Simulation summary

triclinic Ag5Os2Cl12 [No. 2]
functional: r2SCAN+rVV10
atomic volume: 24.0 Å³/atom

trigonal BaZnSbH [No. 156]
functional: r2SCAN meta-GGA
shortest Zn–H bond length: 1.70 angstrom
shortest Ba–H bond length: 2.68 angstrom
shortest Zn–Sb bond length: 2.70 angstrom

monoclinic Tl3ThNp2Te6 [No. 12]
functional: r2SCAN+rVV10
N_5s(EF) of Te in states/(eV·Te atom): 0.003
N_5p(EF) of Te in states/(eV·Te atom): 0.049

hexagonal dilithium carbonate [No. 193]
functional: r2SCAN meta-GGA
elastic modulus c11: 224 GPa
elastic modulus c12: 61.7 GPa
elastic modulus c13: -2.9 GPa
elastic modulus c33: 195 GPa
elastic modulus c44: 15.1 GPa

monoclinic LiV3O(PO4)3 [No. 11]
functional: r2SCAN+U
average Bader volume of Li: 3.9 Å3
average Bader volume of V: 8.0 Å3
average Bader volume of P: 2.8 Å3
average Bader volume of O: 15.3 Å3

rhombohedral Rb8Au3OBr3 [No. 166]
functional: r2SCAN+rVV10
shortest Rb–O bond length: 2.77 angstrom
shortest Rb–Br bond length: 3.37 angstrom
shortest Rb–Au bond length: 3.40 angstrom

tetragonal Pd5AuSb [No. 123]
functional: r2SCAN meta-GGA
density of states at the Fermi level: 0.43 per eV per atom

Y2Cu4ZnSi3 [P-4m2]
functional: r2SCAN meta-GGA
n(Si 3p) per atom summed over filled states: 3.4
Si 3p-band center vs. EF (occupied states): -3.28 eV